First-principles data

Within CCSD(T)//ωB97X-D3(BJ), the fragmentation of YO into yttrium and oxygen atoms in the vapor phase (remark: not checked against measurements; an atom's spin-orbit lowering may be too small) is found to have a bond dissociation energy at 0 K of 7.15 eV.
Within ωB97M-V//ωB97X-D3(BJ), the gas-phase dissociation AlMe2(hfac) → AlMe(hfac) + CH3 (hfac: hexafluoroacetylacetonato) (remark: not checked against measurements) is found to have a bond dissociation energy at 0 K of 2.61 eV.
Within CCSD(T)//ωB97X-D3(BJ), gas-phase CHBr fragmenting into CH and atomic bromine (remark: not checked against measurements; a ground state's spin is unsure; spin-contaminated) is found to have a bond dissociation energy at 0 K of 3.27 eV.
Within PBE0-D3(BJ)//ωB97X-D3(BJ), the gas-phase dissociation O2 → O + O (parent molecule: oxygen) (remark: not checked against measurements) is found to have a bond dissociation energy at 0 K of 5.28 eV.
Within PBE0-D3(BJ)//ωB97X-D3(BJ), the gas-phase dissociation MoCp2(NH2) → MoCp(NH2) + Cp (remark: not checked against measurements) is found to have a bond dissociation energy at 0 K of 3.39 eV.
the gas-phase dissociation HNEtMe → CH3NHCHCH3 + H (parent molecule: ethylmethylamine) was studied in ωB97M-V//ωB97X-D3(BJ) (remark: not checked against measurements), where its bond dissociation energy at 0 K equals 3.81 eV.
gas-phase InH(OH2) fragmenting into In(OH2) and atomic hydrogen was studied in PBE0-D3(BJ)//ωB97X-D3(BJ) (remark: not checked against measurements), where its bond dissociation energy at 0 K equals 2.51 eV.
the gas-phase dissociation ZnH(vinyl) → ZnH + C2H3 was studied in B2GP-PLYP-D3(BJ)//ωB97X-D3(BJ) (remark: not checked against measurements), where its bond dissociation energy at 0 K equals 3.45 eV.
the gas-phase dissociation RhCp(CO)(PMe3) → RhCp(PMe3) + CO was studied in PBE0-D3(BJ)//ωB97X-D3(BJ) (remark: not checked against measurements; a ground state's spin is unsure), where its bond dissociation energy at 0 K equals 2.64 eV.
Within B2GP-PLYP-D3(BJ)//ωB97X-D3(BJ), the gas-phase dissociation ZrMe → Zr + CH3 (remark: not checked against measurements; a ground state's spin is unsure; spin-contaminated; an atom's spin-orbit lowering may be too small) is found to have a bond dissociation energy at 0 K of 2.50 eV.
the gas-phase dissociation InMe2(hfac) → InMe2 + hfac (hfac: hexafluoroacetylacetonato) was studied in B2GP-PLYP-D3(BJ)//ωB97X-D3(BJ) (remark: not checked against measurements), where its bond dissociation energy at 0 K equals 4.64 eV.
Within PBE0-D3(BJ)//ωB97X-D3(BJ), the reaction Ru(O2CH)(g) → Ru(g) + O2CH(g) (remark: not checked against measurements; an atom's spin-orbit lowering may be too small) is found to have a bond dissociation energy at 0 K of 3.55 eV.
Within CCSD(T)//ωB97X-D3(BJ), bond scission in a free InCl2(NH2) molecule to form InCl2 and NH2 (remark: not checked against measurements) is found to have a bond dissociation energy at 0 K of 2.98 eV.
Within B2GP-PLYP-D3(BJ)//ωB97X-D3(BJ), the gas-phase dissociation Mo(NtBu)2H → Mo(NtBu)2 + H (remark: not checked against measurements; a ground state's spin is unsure) is found to have a bond dissociation energy at 0 K of 3.19 eV.
gas-phase SOCl2 fragmenting into SCl2 and atomic oxygen was studied in CCSD(T)//ωB97X-D3(BJ) (remark: not checked against measurements), where its bond dissociation energy at 0 K equals 4.32 eV.
Within PBE0-D3(BJ)//ωB97X-D3(BJ), the gas-phase dissociation TiEtCl3 → TiEtCl2 + Cl (remark: not checked against measurements) is found to have a bond dissociation energy at 0 K of 4.18 eV.
Within PBE0-D3(BJ)//ωB97X-D3(BJ), the gas-phase dissociation Pd(acac) → Pd + acac (acac: acetylacetonato) (remark: not checked against measurements) is found to have a bond dissociation energy at 0 K of 2.63 eV.
the gas-phase dissociation Te(NH2)(NEtMe) → Te(NH2) + NEtMe was studied in CCSD(T)//ωB97X-D3(BJ) (remark: not checked against measurements), where its bond dissociation energy at 0 K equals 1.91 eV.
Within B2GP-PLYP-D3(BJ)//ωB97X-D3(BJ), the gas-phase dissociation TeHEt → TeEt + H (remark: not checked against measurements) is found to have a bond dissociation energy at 0 K of 2.62 eV.
bond scission in a free IrI(CO)3 molecule to form IrI(CO)2 and CO was studied in PBE0-D3(BJ)//ωB97X-D3(BJ) (remark: not checked against measurements), where its bond dissociation energy at 0 K equals 1.71 eV.
the gas-phase dissociation ReBr3 → ReBr2 + Br was studied in B2GP-PLYP-D3(BJ)//ωB97X-D3(BJ) (remark: not checked against measurements), where its bond dissociation energy at 0 K equals 2.85 eV.
Within r2SCAN-D4//ωB97X-D3(BJ), the gas-phase dissociation Sb(vinyl) → Sb + C2H3 (remark: not checked against measurements) is found to have a bond dissociation energy at 0 K of 2.41 eV.
Within ωB97M-V//ωB97X-D3(BJ), the fragmentation of PtI into platinum and iodine atoms in the vapor phase (remark: not checked against measurements; includes a large, rough spin-orbit shift; a ground state's spin is unsure) is found to have a bond dissociation energy at 0 K of 2.51 eV.
Within B2GP-PLYP-D3(BJ)//ωB97X-D3(BJ), the gas-phase dissociation BH(OiPr) → B(OiPr) + H (remark: not checked against measurements) is found to have a bond dissociation energy at 0 K of 2.38 eV.
the gas-phase dissociation ZrCl2(NEt2) → ZrCl2 + NEt2 was studied in ωB97M-V//ωB97X-D3(BJ) (remark: not checked against measurements), where its bond dissociation energy at 0 K equals 4.08 eV.
Within CCSD(T)//ωB97X-D3(BJ), the gas-phase dissociation PtO(OH) → PtO + OH (remark: not checked against measurements; some of this molecule's thresholds have a large triples correction; spin-contaminated) is found to have a bond dissociation energy at 0 K of 3.47 eV.
Within CCSD(T)//ωB97X-D3(BJ), gas-phase TaOI fragmenting into TaO and atomic iodine (remark: not checked against measurements; includes a large, rough spin-orbit shift; a ground state's spin is unsure) is found to have a bond dissociation energy at 0 K of 2.72 eV.
bond scission in a free Y(NH2)2 molecule to form Y(NH2) and NH2 was studied in ωB97M-V//ωB97X-D3(BJ) (remark: not checked against measurements), where its bond dissociation energy at 0 K equals 3.58 eV.
the gas-phase dissociation nPr → CH3CH2CH + H (parent molecule: propyl radical) was studied in CCSD(T)//ωB97X-D3(BJ) (remark: not checked against measurements; a ground state's spin is unsure), where its bond dissociation energy at 0 K equals 4.59 eV.
bond scission in a free SiCl(NH2)2 molecule to form SiCl(NH2) and NH2 was studied in r2SCAN-D4//ωB97X-D3(BJ) (remark: not checked against measurements), where its bond dissociation energy at 0 K equals 2.63 eV.
gas-phase IrOI fragmenting into IrO and atomic iodine was studied in ωB97M-V//ωB97X-D3(BJ) (remark: not checked against measurements; unsure, as CCSD(T) disagrees; a ground state's spin is unsure; spin-contaminated), where its bond dissociation energy at 0 K equals 2.63 eV.
Within CCSD(T)//ωB97X-D3(BJ), the gas-phase dissociation Zn(NEtMe) → Zn + NEtMe (remark: not checked against measurements) is found to have a bond dissociation energy at 0 K of 0.58 eV.